Simulation summary

La2BiO3Br3 [P2_1/m] by r2SCAN+D4 => heat of formation -2.65 eV per atom
MnFeAl2 [Fm-3m] by DFT-PBE => heat of formation -0.25 eV per atom
Na2SiO3 [Cmc21] by DFT (r2SCAN) => heat of formation -2.56 eV per atom [observed: formation enthalpy = -1554.9 kJ/mol (298 K)]
InNbS2 [P-6m2] by r2SCAN+rVV10 => heat of formation -1.06 eV per atom
BaSrPt [Pnma], no spin by DFT (r2SCAN) => heat of formation -0.69 eV per atom
LiI3 [P4_2/m] by DFT (r2SCAN) => heat of formation -0.67 eV per atom
ScNbBeSi [Amm2] by DFT (r2SCAN) => heat of formation -0.50 eV per atom
Si2S3 [P-31m] by DFT (r2SCAN) => heat of formation -0.65 eV per atom
BaAc2Te4 [I-42d] by r2SCAN+rVV10 => heat of formation -2.01 eV per atom
LiMg2In2 [I4/mmm] by DFT (r2SCAN) => heat of formation -0.19 eV per atom
delafossite LuAgO2 [R-3m] by hybrid DFT (HSE06) => heat of formation -2.34 eV per atom
lithium tetrafluoroaurate (LiAuF4) [C2/m] by DFT (r2SCAN) => heat of formation -1.89 eV per atom
rock-salt KCl [Fm-3m] by hybrid DFT (HSE06) => heat of formation -2.09 eV per atom [observed: formation enthalpy = -436.7 kJ/mol (cubic)]
KLi2NbS4 [I-42m] by r2SCAN+D3 => heat of formation -1.37 eV per atom
Tl2TeBr6 [Fm-3m] by r2SCAN+rVV10 => heat of formation -0.67 eV per atom
CsCaAuHg3 [P6/mmm] by DFT (r2SCAN) => heat of formation -0.44 eV per atom
calcite-type magnesium carbonate by DFT (r2SCAN) => heat of formation -2.21 eV per atom [observed: formation enthalpy = -1095.8 kJ/mol (magnesite, 298.15 K)]
MoAlSi [Fdd2] by DFT (r2SCAN) => heat of formation -0.39 eV per atom
Tl3ScCl6 [P2_1/c] by DFT (r2SCAN) => heat of formation -1.72 eV per atom
Li2PdPt [I4/mmm] by r2SCAN+rVV10 => heat of formation -0.41 eV per atom
BaP8 [C2/m] by DFT (r2SCAN) => heat of formation -0.30 eV per atom
Be(OH)F [C2] by DFT (r2SCAN) => heat of formation -2.43 eV per atom
lanthanum oxytelluride (La2O2Te) [I4/mmm] by DFT (r2SCAN) => heat of formation -3.31 eV per atom
tungsten diiodide dioxide (WO2I2) [Imm2] by HSE06+D3 => heat of formation -1.17 eV per atom
Pb2InSbO6 [R3] by hybrid DFT (HSE06) => heat of formation -1.30 eV per atom
ScZrP [Pnma] by DFT-PBEsol => heat of formation -1.15 eV per atom
potassium peroxide (K2O2) [Cmce] by hybrid DFT (HSE06) => heat of formation -1.03 eV per atom [observed: formation enthalpy = -494.1 kJ/mol (298.15 K)]
SrMg2Ga2 [I4/mmm] by DFT-PBEsol => heat of formation -0.35 eV per atom
SrNiN [P4/mmm] by r2SCAN+rVV10 => heat of formation -0.67 eV per atom
BaP2O6 [P212121] by DFT (r2SCAN) => heat of formation -2.74 eV per atom
Na2SnF6 [Fddd] by r2SCAN+rVV10 => heat of formation -2.93 eV per atom
Ti2Cu2In [P4/mbm] by DFT (r2SCAN) => heat of formation -0.19 eV per atom